Calculated properties

Calculations on LiAuBr4 (P2_1/c) with r²SCAN+rVV10 yield a hole mass (along b) of 0.77 m_e, a hole mass (at 11° from the normal to the bc plane) of 1.8 m_e and a hole mass (at 11° from c) of 4.9 m_e.
Calculations on Sr6N3HI2 (P-3m1) with r²SCAN+rVV10 yield an electron density of states mass of 1.9 m_e, an effective density of conduction states at 300 K of 6.3e+19 per cm³, a distance to the next conduction band of 0.02 eV, a hole mass of 14 m_e, a hole density of states mass of 25 m_e and an effective density of valence states at 300 K of 3.2e+21 per cm³.